First-principles data

LDA predicts that polar orthorhombic Hf0.5Zr0.5O2 (space group 29) with a cation-site Ti fraction of 12.5% ((111) film at -2% biaxial strain, one quasi-random Hf14Zr14Ti4O64 cell) (remark: not checked against measurements) has a lattice constant a of 5.123 Å, a lattice constant b of 4.919 Å and a lattice constant c of 4.950 Å.